Q: What does r2SCAN give for nitrogen at the [1-10] tilt Σ11 (113) symmetric coincidence-site-lattice grain boundary in FCC Au (interstitial site of lowest energy, 1 impurity atom per 0.71 nm²) (remark: this method missed its lab check)?
A: The ΔE_seg from a bulk Au interstitial site (negative = attractive) is -0.36 eV.